AgCu2Sn (Pmn21)
functional: PET-OMAD-S (machine-learned potential)
modulus of rigidity (Hill average): 32.49 GPa
Young's modulus E in the Hill approximation: 88.50 GPa
Voigt-Reuss-Hill Poisson ratio ν_VRH: 0.362
polycrystalline longitudinal sound velocity: 3.955 km/s
aggregate shear-wave velocity V_S: 1.839 km/s
θ_D from the mean sound velocity: 248.5 K

Ta2NbC3 (P-3m1), Ti-for-Nb substitution, 1/4 substitution
functional: DFT-PBE
substitution energy E_sub: -0.83 eV

Al6SbAs5 (P31m), (10-10) face, film 18.3 angstroms in thickness
functional: SCAN
remark: doubtful: it includes the strain energy of another functional's geometry
E_surf: 0.78 J/m²

SnGe7Se8 (Cm), Bi substituting for Se (site 6 of 6), 1 in 16
functional: rVV10
substitution energy E_sub: 1.76 eV

Y3BiO4SeS (Amm2)
functional: HSEsol
remark: doubtful: it includes the strain energy of another functional's geometry
mixing enthalpy with respect to Amm2 Y3BiO4Se2 and Amm2 Y3BiO4S2: 2.810 meV per atom

Nb2VSi6 (C222), neutral Nb vacancy, 36-atom cell
functional: DFT (LDA)
DOS within ~0.4 eV of E_F: 0.358 states/eV per atom

tungsten, (111) face, film 15.6 angstroms in thickness
functional: spline MEAM (force field)
E_surf: 3.82 J/m²
experiment: W (Im-3m): mean surface energy 2.9 J/m² (crystal-vapor)

tin dioxide, P-for-O substitution in a sheet, 12.5% P doping
functional: PBEsol+D3(BJ)
total spin magnetic moment of the cell: 1 μB
largest local magnetic moment (spin contribution): 0.564 μB

Heusler TiRu2Al (Fm-3m), Pt-for-Ru substitution, 1/16 substitution
functional: DFT-PBE
remark: doubtful: it includes the strain energy of another functional's geometry
substitution energy E_sub: -1.44 eV

NiPt (P-6m2), (11-20) face, film 6.8 angstroms in thickness
functional: MEAM (force field)
E_surf: 2.01 J/m²

AgCu (P3m1), (11-20) face, film 8.2 angstroms in thickness
functional: DFT-PBEsol
DOS within ~0.2 eV of E_F: 0.285 states/eV per atom

TiSiO4 (Cmmm), (100) surface, 6.2 Å film
functional: DFT-PBEsol
electron affinity (EA): 4.64 eV